{"formula": "the reaction CH3CHC* → CH2CHC* + H* on Rh(100)", "xc": "r2SCAN+rVV10//rev-vdW-DF2", "remark": "not checked against measurements", "reaction energy with each species adsorbed separately [eV]": -0.16}
{"formula": "RuSi (ruthenium monosilicide)", "sg": "Pm3̄m", "case": "vacancy-mediated Pd diffusion, replacing silicon, with a silicon-site vacancy as its partner", "xc": "optB86b-vdW on r2SCAN geometries", "remark": "the same calculation in r2SCAN missed its lab check; may not be converged with the cell's size", "Ea for diffusion at constant cv [eV]": 2.98}
{"formula": "anatase TiO₂(001) surface hydroxylated with 4.7 singly coordinated (terminal) OH per nm²", "case": "reaction OH* + H2O2 → OOH* + H2O (surface group's replacement), 1.28 nm² surface cell", "xc": "r2SCAN+rVV10", "TS distance between the H and O atoms that become bonded [Å]": 1.35, "TS distance between the Ti and O atoms that become bonded [Å]": 2.13, "d(O–H) at the TS (bond cleaved) [Å]": 1.13, "d(Ti–O) at the TS (bond cleaved) [Å]": 2.26, "lower bound on the imaginary frequency of the transition state [cm-1]": 474}
{"formula": "GaAs(110) passivated with one OH group on every outermost Ga and one H atom on every outermost As", "case": "band of the O-H stretch of weakly hydrogen-bonded OH bonded to Ga (one mode per cell) at the reacting site after the step O-H* + MoO2Cl2 → O-MoO2Cl* + HCl, cell area 1.4 nm²", "xc": "rev-vdW-DF2", "remark": "not checked against measurements; the product may have lower forms", "surface-normal component of the infrared intensity per cell [km/mol]": 4.3}
{"formula": "Ir (iridium)", "sg": "Fm3̄m", "case": "(111) cleavage through a layer of substitutional Se on Ir sites, Se coverage 3.91 atoms nm⁻² or 1 per 4 primitive 1×1 cells, no net cell charge, cleavage through a 2.22 Å interlayer gap", "xc": "r2SCAN", "remark": "not checked against measurements", "rigid ΔW_sep per Se atom (doped minus pure crystal) [eV]": -1.77, "critical cleavage stress σc for rigid separation [GPa]": 31.9, "relative change in maximum cleavage stress compared with the pristine crystal [%]": -24.8}
{"formula": "gas-phase oxidative addition Pt(CH₃)₂(cod) + GeH₄ → PtH(GeH₃)(CH₃)₂(cod)", "case": "cod: 1,5-cyclooctadiene", "xc": "r2SCAN-D4//ωB97X-D3(BJ)", "remark": "the same calculation in ωB97M-V missed its lab check on transition metals' reaction enthalpies; the path may end in a higher isomer of the product", "enthalpy of reaction at 298 K [kJ mol⁻¹]": 15.3}
{"formula": "C-type yttria", "case": "Si_{Y}–Ca_{Y}, charge -1, spin 1/2, on the Y site with 6 O at a mean 2.28 Å and the Y site with 6 O at a mean 2.28 Å, about C1 symmetry, nucleus: O with 1 Si at 1.66 Å and 3 Y at 2.52 to 2.68 Å, 2.66 Å from the atom with the most spin", "xc": "HSE06", "remark": "this charge is never the stable one", "integrated p spin density inside the atomic PAW sphere [electrons]": 0.007}
{"formula": "bilayer of H-WSeTe (Se-W-Te from the bottom) on H-WSeTe (Te-W-Se from the bottom) in AbA BcB stacking", "case": "stacking listed bottom to top, anions in uppercase", "xc": "HSE06 on r2SCAN+rVV10 geometries", "remark": "not checked against measurements", "ΔEVB at K (two highest valence bands) [meV]": 66, "atom-averaged electrostatic potential of the upper layer minus that of the lower layer [mV]": -61.2}